a freestanding Hf0.5Zr0.5O2 membrane with (010) faces and 5 cation layers, derived from the centrosymmetric Pbcn polymorph (bare slab with cations ordered in alternating Hf and Zr planes, Miller indices for a 4.9 × 5.7 × 5.2 Å cell) was studied in one-shot HSE06 on r2SCAN+rVV10 orbitals and geometries (remark: not checked against measurements; the k-mesh can miss a band edge), where its electron affinity from the bulk band edge for the surface with the higher vacuum level equals 2.31 eV and its electron affinity from the bulk CBM at the surface with the lower vacuum level equals 2.08 eV.
Within one-shot HSE06 on r2SCAN+rVV10 orbitals and geometries, a substrate-free HfO2 film 8 cation layers thick, cut parallel to the (001) plane of the monoclinic P21/c crystal (in-plane lattice: relaxed, reference area: as cut, surfaces: bare) (remark: not checked against measurements; the k-mesh can miss a band edge) is found to have a bulk-referenced electron affinity (average of the two surfaces) of 2.91 eV.
Within one-shot HSE06 on r2SCAN+rVV10 orbitals and geometries, a freestanding MgO thin film with (110) surfaces and 9 cation layers derived from the Fm-3m rocksalt structure (before adsorption) (remark: not checked against measurements; the k-mesh can miss a band edge) is found to have a bulk-referenced electron affinity (average of the two surfaces) of -0.02 eV.
a substrate-free ZrO2 film 5 cation layers thick, cut parallel to the (111) plane of the monoclinic P21/c crystal (double-sided NH3 adsorption, 1 per side per 49 Å² cell) was studied in r2SCAN+rVV10 (remark: not checked against measurements; sensitive to the arrangement of H; the k-mesh can miss a band edge), where its bulk-referenced electron affinity (average of the two surfaces) equals 1.92 eV.
a suspended 9-cation-layer-thick TiO2 membrane cut parallel to the (100) plane of anatase (I41/amd) (before adsorption) was studied in r2SCAN+rVV10 (remark: not checked against measurements; the k-mesh can miss a band edge), where its bulk-referenced electron affinity (average of the two surfaces) equals 4.89 eV.
an unsupported 6-cation-layer slab model of the rutile (P42/mnm) SnO2 (100) surface (2×1 in-plane cell, NH takes the place of 2 of the oxygen atoms per 30 Å² of each surface) was studied in one-shot HSE06 on r2SCAN+rVV10 orbitals and geometries (remark: not checked against measurements; sensitive to the arrangement of H; a one-shot gap may be too wide; the k-mesh can miss a band edge), where its electron affinity from the bulk band edge for the surface with the higher vacuum level equals 5.22 eV and its electron affinity from the bulk CBM at the surface with the lower vacuum level equals 4.17 eV.
Within one-shot HSE06 on r2SCAN+rVV10 orbitals and geometries, a free-standing (0001) film of 6 cation layers cut from wurtzite (P63mc) AlN (2×2 cell, with 2 × (Cl⁻ added on the positive face and H⁺ added on the negative face) per 33 Å² cell) (remark: not checked against measurements; sensitive to the arrangement of H; the k-mesh can miss a band edge) is found to have an electron affinity from the bulk CBM at the positive polar surface of 1.23 eV and a depth of the bulk conduction band minimum below the vacuum level of the negative polar face of 2.32 eV.